According to r2SCAN ΔSCF on r2SCAN+rVV10 geometries, a surface Ti atom (bonded to 5 N, and to In of the adsorbate; 0.1 Å below the adsorbate-free surface's top heavy atom; one of 2 alike) beside the adsorbed product of the step InMe2* → InMe* + Me* (earlier: InMe3 dissociates at its bond to Me) on pristine TiN(100) (coverage = 0.86/nm2) (remark: its lab check passed, but had no case like this; the program warned about the relaxation's electronic state; the product may have lower forms) has a core-level Ti 2p3/2 binding-energy shift (relative to the substrate's own line) of -0.02 eV, an initial-state part of the Ti 2p3/2 shift (relative to the substrate's own line) of -0.02 eV and a final-state (screening) part of the Ti 2p3/2 shift (relative to the substrate's own line) of 0.00 eV.